We ran DD-PBE0 on HSE06 geometries on Ga on Si's site next to S on C's site in 4H-SiC (space group P63mc) (4H polytype, charge 0, spin 1/2, on the hexagonal site of C and the hexagonal site of Si, about C1 symmetry) (remark: may not be the lowest state of this charge; the cell is far too small for this state; sensitive to the k-mesh) and found that its net spin magnetization summed over all C sites is 0.25 electrons, its net spin magnetization summed over all Ga sites is 0.00 electrons, its net spin magnetization summed over all S sites is 0.03 electrons and its net spin magnetization summed over all Si sites is 0.73 electrons. We ran HSE06 on the Al_Hf–F_O complex in ferroelectric orthorhombic hafnium dioxide (charge -1, spin 1/2, on the O site with 3 Hf at a mean 2.10 Å, about C1 symmetry, nucleus: Hf with 7 O at 2.05 to 2.23 Å, 3.42 Å from the atom with the most spin) (remark: hardly checked against measurements for such a metal; this charge is never the stable one; the electron may be partly the host's own; the orbital term is left out, and may be large; the isotropic part lacks core polarization) and found that its hafnium-177 hyperfine interaction tensor eigenvalue closest to zero is 30.8 MHz, its intermediate-magnitude principal value of the ¹⁷⁷Hf hyperfine tensor is 33.1 MHz and its ¹⁷⁷Hf HFC principal value A_ii (greatest in magnitude) is 33.8 MHz. We ran RPBE on r2SCAN+rVV10 geometries on a shorted capacitor of wurtzite Al0.67Sc0.33N (0001) between Ti-ended TiN(111) electrodes (8 cation planes thick, ordered alloy with zigzag chains of the rarer cation, rock-salt TiN strained to fit the film, single domain, with In in place of all the outermost cations at its top interface) (remark: not checked against measurements; the electrode is strained by up to 5.6%; an interface reacted) and found that its difference in average electron barrier height of the two interfaces (polarization up minus down) is -0.89 eV and its energy of the up-polarized state relative to the down-polarized state is -1.48 J m⁻². When the reaction Rh(acac)(cod)* → Rh(cyclo[CH2CH2CHCHCH2CHCHCH])(acac)* + H* on Rh(211) precovered with 7.3 CO per nm² (1.78 nm² cell, acac: acetylacetonate, cod: 1,5-cyclooctadiene) is calculated with RPBE//rev-vdW-DF2 (remark: any barrier to entering the layer is left out), the apparent activation energy relative to the gas-phase reactant is 4.35 eV. When an isolated Si atom on free-standing 1L h-BN with a hexagonal six-atom pore whose 6 rim atoms are each bonded to one H is calculated with r2SCAN+rVV10 (remark: not checked against measurements; roughly relaxed, and needn't be a minimum or a saddle), the energy at the narrowest point of the widest pore, relative to the free atom is 0.48 eV. We ran RPBE//rev-vdW-DF2 on atomic hydrogen on the Ni-terminated (100) surface of δ-Ni2Si (lattice axes b < a < c), precovered with 7.6 CH3 per nm² (1.05 nm² surface supercell) (remark: the same calculation in rev-vdW-DF2 missed its lab check on clean surfaces; the search may have missed a lower arrangement of the layer) and found that its formation energy w.r.t. H2 gas is 0.12 eV and its shift in adsorption energy vs. the clean surface (positive if weaker) is 0.30 eV. We ran LAK on r2SCAN geometries on an O atom (bonded to 2 Ga and 1 Zn at 1.84 to 1.96 Å) in amorphous In-Ga-Zn oxide (In:Ga:Zn = 1:3:6) (defect-free, quenched sample 6) (remark: such values missed their lab check; a learned potential made the glass) and found that its nuclear quadrupole coupling constant C_Q of ¹⁷O is 4.98 MHz. We ran r2SCAN on heavily selenium-doped β-Ga2O3 (C2/m) with dopants occupying 4.17% of the gallium sites (1.6×10²¹ atoms/cm³) (neutral dopant in a periodic supercell, site coordinated by 4 O, undoped r2SCAN lattice parameters, C_s site symmetry, without SOC) (remark: not checked against measurements; another form is close in energy, and other methods may prefer it) and found that its supercell magnetic moment per dopant atom is 1 μB, its local magnetic moment of Se is 0.44 μB and its moment carried by the atoms neighbouring selenium is 0.30 μB. When the etch step *Ga + *OH + HCl(g) + H2O(g) → *Ga-Cl + H2O(g) + H2O(g) (HCl turning OH into H2O, with H2O as the proton's relay) on GaN(0001), with OH on three in four of the top Ga atoms and H2O on the rest (1.05 nm² cell) is calculated with r2SCAN+rVV10 (remark: not checked against measurements; a barrierless path may exist; a higher saddle may lie on the way; the polar slab has an unscreened field; the saddle may be that of another motion; the surface is metastable, as it has a lower form), the overall energy barrier, desorption included (largest energy rise from any state to any later state) is 1.07 eV. When Zr on Ga's site next to interstitial O in β-Ga2O3 (space group C2/m) (charge 0, spin 1/2, on the Ga site with 6 O at a mean 2.00 Å, about C1 symmetry, nucleus: Ga with 5 O at 1.86 to 2.00 Å, 2.0 Å from the atom with the most spin) is calculated with HSE06 (remark: this charge is never the stable one; the isotropic part lacks core polarization), the ⁶⁹Ga isotropic hyperfine coupling is -92.0 MHz and the b(⁶⁹Ga) (axial hf term, A∥ = a + 2b) is -2.30 MHz. We ran r2SCAN on Zr_Ga in zincblende gallium monophosphide (most stable geometry for each charge state) (remark: not checked against measurements) and found that its isotropic elastic dipole in charge state +1 with the Fermi level at the VBM (positive for lattice expansion) is 7.8 eV. When a surface Ta atom (bonded to 10 Ta, and to W and 2 Cl of the adsorbate; level with the adsorbate-free surface's top heavy atom; one of 4 alike) beside the adsorbed product of the step WCl5 → WCl4* + Cl* on bare Ta(110) slab (coverage 0.81 × 10¹⁴ cm⁻²) is calculated with RPBE ΔSCF on r2SCAN+rVV10 geometries (remark: its lab check passed, but had no case like this; the product may have lower forms), the Ta 4f7/2 core-level binding energy relative to E_F (calibrated against one experimental peak) is 22.07 eV and the E_B(Ta 4f7/2) − E_B(substrate Ta 4f7/2) is 0.51 eV.